Simulation summary

BiSF [P63mc] by HSE06 → lattice constant a 4.012 Å, unit-cell parameter c 9.546 Å, calculated density 6.490 g/cc, average nearest-neighbour interatomic distance 2.548 Å, shortest interatomic distance d_min 2.457 Å
beta-B3Si, substitutional Be impurity at the B site (site 1 of 4), sublattice concentration 1/48 by GGA-PBEsol (remark: doubtful) → net spin magnetisation per cell 0.192 Bohr magnetons, maximum atom-resolved spin moment 0.013 Bohr magnetons
Mo4Cr5 [I4/mmm], (110) surface, 18.9 Å film by r²SCAN → surface energy σ 2.9 J m⁻²
KGaPo2 [I4/mcm], (100) surface plane, 8.7 Å thick film by HSE06 → electron affinity 3.6 eV
La2OSe2 [Cmc21], (100) surface plane, 8.3 Å thick film by HSE06 → average nearest-neighbour interatomic distance 2.535 Å, slab thickness between the outermost nuclei 8.323 Å, shortest interatomic distance d_min 2.146 Å
MgGa3 [Pm-3m], substitutional Si impurity at the Ga site, sublattice concentration 1/24 by HSE06 → ΔE_sub 0.7 eV
Ge8S3Se4Te [Cm] by HSE06 → theoretical largest spacing between adjacent energy levels near the Fermi level 0.395 eV, theoretical energy of the lowest unoccupied state relative to the highest occupied state 0.395 eV
Rb2LiCoCl6 [P-3m1], (11-20) surface plane, 10.3 Å thick film by r²SCAN → ionization potential (IP) 6.5 eV
tolovkite (IrSbS) [P213] by HSE06 → CBM effective mass 0.97 m_0
Al4CO4 [Cmc21], substitutional Ti impurity at the Al site (site 2 of 3), sublattice concentration 1/24 by evGW0@r2SCAN → theoretical largest spacing between adjacent energy levels near the Fermi level 3.482 eV, theoretical energy of the lowest unoccupied state relative to the highest occupied state 2.093 eV
BeAg2SiTe3Se [P1] by HSE06 → calculated density 5.589 g/cc, average nearest-neighbour interatomic distance 2.443 Å, lattice constant a 6.126 Å, b-axis lattice constant 6.231 Å, unit-cell parameter c 7.009 Å, average distance from Te to its 4 nearest neighbors 2.639 Å
monoclinic ScOF, (010) surface plane, 7.7 Å thick film by r²SCAN → ionization potential (IP) 4.0 eV
Ca3Al2O6 [I4/mmm] by HSE06 → formation enthalpy -3.1 eV per atom [expt.: Ca3Al2O6 (Pa-3): formation enthalpy = -3561 kJ/mol (298 K)]
Ir3Co [P-6m2], (11-20) surface plane, 8.1 Å thick film by optB88-vdW → density of states N(E) averaged over approximately E_F ± 0.2 eV 1.426 states/eV per atom, electron spin polarization in an energy window around E_F -17.75 %, maximum atom-resolved spin moment 1.712 Bohr magnetons
Pt12NbAl17 [P-31m] by r2SCAN+SOC → density of states N(E) averaged over approximately E_F ± 0.4 eV 0.241 states/eV per atom
Pb4SeS2 [C2/m] by LDA (remark: doubtful: it includes the strain energy of another functional's geometry) → formation enthalpy -0.5 eV per atom